{"compound": "Cu8Cd", "space_group": "I4/mmm", "method": "PBEsol", "lowest optical-branch frequency at the BZ center (negative for an imaginary mode) [cm-1]": 115.0}